DFT results

Calculations on the reaction Mo(CO)6 → MoC6O6(NH2)* (in which the surface's Si-N bond parts, with what it took from the surface in brackets) at a full inhibitor layer of trichloro(propyl)silane (bound by Si(nPr)Cl3 + H* → SiC3H7Cl2* + HCl; 2.6 per nm²), less one molecule per cell, on amorphous Si3N4 with 4.3 NH2 and 4.3 NH per nm² (1.16 nm² cell, gas at 10 Pa) with transition-state theory on rev-vdW-DF2//r2SCAN+rVV10 (remark: not checked against measurements; from a constrained structure, not a true saddle; its edge-sharing tetrahedra may be unusually reactive; one patch of a glass that a learned potential made; the product can fall back, so it assumes a further step that takes 1 s; the slab has a lower form; with estimated vibrations) yield a log10 of the site-normalized net reaction rate in s⁻¹ at 150 °C, with competing channels neglected of -20.9, a log10 of the site-normalized net reaction rate in s⁻¹ at 250 °C, with competing channels neglected of -18.1 and a log10 of the site-normalized net reaction rate in s⁻¹ at 350 °C, with competing channels neglected of -17.3.